Computed values

## gas-phase ion-pair dissociation e⁻ + CrOF2 → CrOF⁺ + F⁻ + e⁻
PBE0-D3(BJ)//ωB97X-D3(BJ) results
remark: not checked against measurements
0 K thermochemical threshold energy: 11.01 eV

## organosilicate glass (SiCOH) with two methyl groups to three Si (modelled as Si27C18O45H54), reaction Si-CH3 + HBr → Si-Br + CH4 of one molecule with one Si-CH3 bond, at one 1.85 Å bond picked for a low transition state, with the attacked Si bonded to 3 O and 1 C, and the leaving C to 3 H and 1 Si at angles of 110°, 111° and 112° to the bond
r2SCAN+rVV10 results
remark: barely checked against measurements; the glass is a bond-switching model; probably about 0.2 eV too low, to judge by coupled cluster on molecules
reaction barrier measured from the free molecule and the empty glass: 1.19 eV
transition-state energy above the molecule's lowest state beside the bond: 1.54 eV

## transfer of one hydrogen atom from adsorbed Mo(NH3)(CO)2 to the Mo/N-terminated β-Mo2N(001) surface to leave adsorbed Mo(NH2)(CO)2
r2SCAN+rVV10//rev-vdW-DF2 results
remark: this method puts whole depositions too far uphill; the surface itself rearranges
ΔE_rxn (species adsorbed separately): -0.44 eV

## quartz (SiO2) (P3_221), O_i-O_i, charge +1, spin 1/2, about C2 symmetry, nucleus: Si with 4 O at 1.59 to 1.64 Å, 2.83 Å from the atom with the most spin, mean of 2 alike
HSE06 results
atomic spin population (Voronoi partitioning): 0.000 electrons

## gas-phase reaction Ru(EtCp)(dmpd) + H2O → Ru(dmpd)(OH) + EtCpH, dmpd: 2,4-dimethylpentadienyl
PBE0-D3(BJ) results
remark: not checked against measurements
298 K reaction enthalpy: 219.5 kJ/mol
entropy of reaction at 298 K and 1 bar: 51 J/(mol K)

## dissociative electron attachment to gas-phase CCl3Br yielding Br⁻ and CCl3
ωB97M-V//ωB97X-D3(BJ) results
remark: not checked against measurements
0 K thermochemical threshold energy: -1.04 eV

## α-Al2O3, V_Al center, charge +2, spin 3/2, about C1 symmetry, nucleus: Al with 6 O at 1.82 to 2.00 Å, 3.49 Å from the atom with the most spin
r2SCAN on HSE06 geometries results
remark: a lower, rearranged state exists; the state is in doubt; the isotropic part lacks core polarization
²⁷Al Fermi contact coupling A_iso: -8.01 MHz
²⁷Al anisotropic hyperfine constant b (A∥ = a + 2b): 0.35 MHz

## interstitial C at the metastable form of the coincidence interface of Al-terminated θ-CuAl2(001) with N-terminated WC-type TaN(0001), one impurity atom per 1.08 nm², near-coincidence match of 3:15 surface cells, in-plane rotation 15°, misfit accommodated by straining TaN 0.1% and -3.7%
r²SCAN results
remark: not checked against measurements; an idealized interface, with no sites tried inside the TaN; the clean interface may be only metastable; a lower structure may exist; the fracture surfaces are metastable; a lower, rearranged form isn't counted; the conductor would break within itself first
E_seg^FS, interstitial solute from bulk CuAl2 to the CuAl2 fracture surface (negative = bound): -0.66 eV

## amorphous phase of In-Ga-Zn-O with 1:1:2 cation stoichiometry, Zn atom (neighbours O at 2.00, 2.06, 2.06, 2.12, 2.17 and 2.32 Å; nearest metal Zn at 2.95 Å; 3.95 Å from the defect) at interstitial H (charge 0; as H on metal; nearest metals Zn at 1.7 Å, In at 2.2 Å, Zn at 2.4 Å, Zn at 2.6 Å and Zn at 3.2 Å)
r²SCAN results
remark: a learned potential made the glass; the structure isn't a minimum in HSE06; the isotropic part lacks core polarization; this form is never the stable one in HSE06
A_iso(⁶⁷Zn): -1.1 MHz
principal value of A(⁶⁷Zn) with the smallest magnitude: 1.6 MHz
intermediate-magnitude principal component of the zinc-67 hyperfine interaction: -2.3 MHz
zinc-67 principal hyperfine parameter A of largest magnitude: -2.7 MHz

## Al diffusion along the Σ5 (310)[001] symmetric tilt grain boundary in fcc Cu
RPBE results
remark: the same calculation in r2SCAN missed its lab check
Q = E_f + Em along [001] (E_f = 0 if no defect must form): 0.70 eV

## amorphous InGaZnO4, O atom (neighbours Ga at 1.87 Å (which has 4 O), Ga at 1.92 Å (5 O), In at 2.09 Å (5 O); 2.91 Å from the defect) at an O vacancy (charge 0; the missing O was bonded to 2 In and 1 Ga; nearest metals In at 1.4 Å, Ga at 1.7 Å, In at 2.2 Å, Ga at 3.7 Å and Ga at 3.7 Å), 1 eV broadening, energy scale calibrated to ZnO's measured peak
r2SCAN with a full core hole results
remark: such values missed their lab check; a learned potential made the glass
oxygen K-edge photoabsorption onset (defined by σ reaching 0.25 Mb): 531.57 eV
center of mass of the O K-edge XAS spectrum between 528 and 548 eV: 538.49 eV
1st peak energy in O K-XANES (of 2 peaks): 535.6 eV
E_peak (O K-edge XAS, 2nd of 2 peaks): 541.8 eV

## SiCl2CH2CHCH2* → CH2CHCH2* + SiCl2* on Si-terminated RhSi(011) (MnP-type, b < a < c)
rev-vdW-DF2 results
carbon-silicon distance in the activated complex (bond being broken): 2.54 Å
magnitude of the imaginary vibrational wavenumber at the saddle point, slab kept rigid: 119 cm-1
q_Bader(ads) at the TS: -0.31 e
zero-point energy correction to the forward activation energy: -0.02 eV

## dissociative ionization of gas-phase InBr3 by electron impact to give InBr2⁺ + Br + 2e⁻
ωB97M-V//ωB97X-D3(BJ) results
remark: not checked against measurements
0 K thermochemical threshold energy: 10.90 eV

## amorphous phase of In-Ga-Zn-O with 1:3:2 cation stoichiometry, O atom (bonded to 1 In, 1 Ga and 1 Zn at 1.85 to 2.05 Å), quenched sample no. 4, free of defects
r²SCAN results
remark: such values missed their lab check; a learned potential made the glass
electric quadrupole coupling constant C_Q of the O-17 nucleus: 5.83 MHz
electric field gradient asymmetry parameter: 0.48

## diamond cubic Si, Se_Si-V_Si, charge +1, spin 1/2, about Cs symmetry, nucleus: Si with 4 Si at 2.35 to 2.36 Å, 5.92 Å from the atom with the most spin, mean of 2 alike
r2SCAN on HSE06 geometries results
atomic spin population (Voronoi partitioning): 0.016 electrons

## w-AlN, Pb_Al center, defect charge of +1
PBEsol (partly with r2SCAN force constants) + T-matrix results
remark: not checked against measurements; the defect's scattering is probably a little low; a weak resonance can come from the cell's size; from a small supercell, whose images affect the defect strongly
phonon frequency at the scattering resonance: 2.8 THz

## solid Hf(C17H29)(C7H7) (C17H29 has SMILES CC(C)c1c[c-](C(C)C)c(C(C)C)c1C(C)C, C7H7 has SMILES C1=CC=C[CH-]C=C1), molecular crystal, SG P21/c, 4 f.u./primitive cell, hypothetical packing modeled on the Zr analog
rev-vdW-DF2 results
remark: this method missed its lab check on differences between like compounds; this functional's sublimation energies depend on the pseudopotentials
E_sub (no ZPE or thermal corrections): 138.6 kJ/mol
Δ_subH at 298 K (approximated by static Δ_subE − 2RT): 133.6 kJ/mol
negative of the intermolecular contribution to the lattice energy (−U_inter): 143.7 kJ/mol
energy change on relaxing an isolated molecule from its crystal geometry: -5.1 kJ/mol

## dissociative ionization of gas-phase PH2(OH) by electron impact to give PH(OH)⁺ + H + 2e⁻
r2SCAN-D4//ωB97X-D3(BJ) results
remark: not checked against measurements
0 K thermochemical threshold energy: 11.64 eV

## SiFI3 adsorbed on Si-terminated PtSi(011) (axes b < a < c)
r2SCAN+rVV10//rev-vdW-DF2 results
remark: the same calculation in rev-vdW-DF2 missed its lab check on binding energies; a pose with a barely broken bond is lower; some starts fell apart, so it may be short-lived
adsorption free energy in the harmonic approximation at 200 °C and 10 Pa: 0.65 eV
adsorption free energy in the harmonic approximation at 300 °C and 10 Pa: 0.92 eV
adsorption free energy in the harmonic approximation at 400 °C and 10 Pa: 1.19 eV

## p(2×1)-O/Mo(110) (0.5 ML, threefold hollow), C atom (in C6H13S; bonded to 2 H and 2 C; C-C 1.52 Å; one of 3 alike) of reacted HexSH (split into C6H13S (on Mo) and H (on Mo)), areal coverage of 0.89 per square nanometer
r2SCAN+rVV10 results
remark: other products may be lower
length of the C–H bond: 1.10 Å
height relative to the topmost heavy atom of the surface before adsorption: 2.6 Å

## bare (111) face of platinum, reaction Ru(tmm)(CO)3 → Ru(tmm)(CO)2* + CO* (Ru(tmm)(CO)3 = tricarbonyl(trimethylenemethane)ruthenium) at a full inhibitor layer of bis(dimethylamino)dimethylsilane (bound by SiMe2(NMe2)2 → SiC6H17N2* + ½ H2; 1.2 per nm²), A = 1.67 nm², P = 10 Pa
transition-state theory on optB88-vdW//r2SCAN+rVV10 results
remark: not checked against measurements; with estimated vibrations
activation energy for reaction out of the adsorbed state from the Arrhenius equation at 250 °C: 0.07 eV
log10 of the rate constant from the adsorbed state in s⁻¹ at 250 °C: 12.4
lg(k_rev/s⁻¹), T = 250 °C: 2.9
decadic logarithm of the reaction probability per incident molecule at 250 °C: 0.0

## amorphous phase of In-Ga-Zn-O with 2:1:3 cation stoichiometry, O atom (bonded to 2 In and 2 Zn; to 1 In and 3 Zn without the defect; 3.40 Å from the defect) at interstitial H (charge -1; as H on metal; nearest metals Zn at 1.6 Å, Zn at 1.9 Å, Zn at 2.1 Å, Zn at 2.3 Å and Zn at 3.0 Å)
HSE06 on r2SCAN geometries results
remark: such values missed their lab check; a learned potential made the glass; usually not the lowest form at this charge
electric quadrupole coupling constant C_Q of the O-17 nucleus: 1.96 MHz

## Ge(100)-(2×1) surface made up of H–Ge–Ge–OH dimers with all OH groups on one side of the row, band of the Ge-H stretch of GeH bonded to three Ge (3 modes per cell) at the reacting site after the step O-H* + HfCl4 → O-HfCl3* + HCl, cell area 1.3 nm²
r2SCAN+rVV10 results
remark: not checked against measurements; this method's intensities are noisy on Si and Ge, and weak ones by twofold or more; the product may have lower forms
out-of-plane IR intensity per cell: 26 km/mol

## the gas-phase reaction Si(CH3)3(OCH3) + Si(O)(OSiH3)2 → Si(CH3)3(OSi(OCH3)(OSiH3)2), second reactant: a molecular model of a silanone, which is an Si=O; surface modeled: silica
PW6B95-D3(BJ)//ωB97X-D3(BJ) results
remark: not checked against measurements
ΔHr(T = 298 K): -324.9 kJ/mol

## CHNH2 adsorbed on Si-terminated tetragonal MoSi2(112)
RPBE//rev-vdW-DF2 results
remark: the same calculation in rev-vdW-DF2 missed its lab check; the surface itself rearranges
formation energy taking CH4(g), NH3(g) and H2(g) as reference states: 1.89 eV

## Al (Fm-3m), (111) cleavage through a layer of substitutional As on Al sites, 1 As per 4 primitive in-plane unit cells (planar density 3.63 × 10¹⁴ cm⁻²), electrically neutral cell, fracture plane between layers initially 2.30 Å apart
r2SCAN+rVV10 on r2SCAN geometries results
remark: not checked against measurements
change in rigid work of separation per As atom relative to the pure crystal: -0.55 eV
maximum traction under rigid separation (estimated at the r2SCAN peak-traction opening): 11.2 GPa
relative change in cohesive strength vs. the pure crystal (estimated at the r2SCAN peak-stress separation): -19.7 %

## Al diffusion along the coincidence interface of Cu(111) with N-terminated WC-type TaN(0001), near-coincidence 4:3 cell, rotated through 30°, TaN layer under -0.6% and -0.6% in-plane strain
r²SCAN results
remark: this method missed its lab check; an idealized interface
Q = E_f + Em along [-101] (E_f = 0 if no defect must form): 1.01 eV
Q = E_f + Em along [1-21] (E_f = 0 if no defect must form): 1.01 eV
change in diffusion activation energy from bulk to boundary (direction of lowest activation energy): -0.87 eV
lowest grain-boundary diffusion activation energy relative to bulk, including the segregation energy: -1.54 eV

## gas-phase reaction PCl2(NMe2) → PCl2 + NMe2
a collision-limit estimate on ωB97M(2)//PBE0-D3(BJ) results
remark: not checked against measurements
upper limit of log10 k∞ (k∞ in s⁻¹) at 200 °C: -15.1
upper limit of log10 k∞ (k∞ in s⁻¹) at 300 °C: -9.1
upper limit of log10 k∞ (k∞ in s⁻¹) at 400 °C: -4.9

## bare (100) face of Si0.5Ge0.5 reconstructed into a p(2×2) pattern of tilted dimers, one impact of a neutral 50 eV Ar atom, incident at 75° from the normal, on a line that passes 1.98 Å from Ge at the top and 1.95 Å from Si 0.9 Å below the top, slab at 0 K
r2SCAN molecular dynamics results
remark: not checked against measurements; one trajectory, not a mean
outgoing angle of the reflected argon atom with respect to the surface normal: 79 °
deflection angle of the reflected Ar from its incoming direction: 27 °

## bare (0001) face of ruthenium, reaction [C2H3O2]* + Hf(NMe2)4 → NMe2* + [C2H3O2]Hf(NMe2)3* (Hf(NMe2)4 = tetrakis(dimethylamido)hafnium) at a full inhibitor layer of acetic acid (bound by AcOH → C2H3O2* + ½ H2; 7.6 per nm²), less one molecule per cell,, A = 1.57 nm², P = 10 Pa
transition-state theory on optB88-vdW//r2SCAN+rVV10 results
remark: not checked against measurements; with estimated vibrations
log10 of the rate constant from the adsorbed state in s⁻¹ at 250 °C: -11.7

## aqueous cleavage of the Hf-O bond of Hf(OH)3-OTi(OH)3 (a cluster model of doped or mixed HfO2) by H3PO4, 3 additional explicit water molecules, 1 M etchant, pathway in which the metal first binds the incoming group
PBE0-D3(BJ)/SMD//B3LYP-D4 results
remark: this method missed its lab check; the change with temperature is unreliable; the metal has fewer neighbors than in many solids, so may react far more easily than its film; the metal may hold too few waters; ωB97M-V's barriers on metals are below measured ones; forms with a further bridge, which can be much lower, were left out
per-bond log10 TST rate (rate in s⁻¹) for 1 M etchant at T = 80 °C: 2.0
per-bond log10 TST rate (rate in s⁻¹) for 1 M etchant at T = 160 °C: 3.8

## wurtzite-structure Al0.75Sc0.25N with 16.7% of its cation sites occupied by Y, (0001) film, equibiaxial strain 0%, one SQS realization (Al28Sc12Y8N48), single polarization domain
PBEsol results
remark: the same calculation in r2SCAN+rVV10 missed its lab check
effective thin-film piezoelectric coefficient d33,f (substrate-clamped, along the surface normal): 15.88 pm/V